First-principles data

compound & method & conduction band offset (second layer relative to the first layer) [eV] & calculated energy gap of the first layer [eV] & calculated energy gap of the second layer [eV] \\
\hline
β-Al₀.₅In₀.₂₅Ga₁.₂₅O₃/β-AlIn₀.₅Ga₀.₅O₃ heterostructure on a (001) β-AlIn₀.₅Ga₀.₅O₃ substrate & a dielectric-dependent hybrid with spin–orbit coupling & -0.036 & 5.037 & 5.130 \\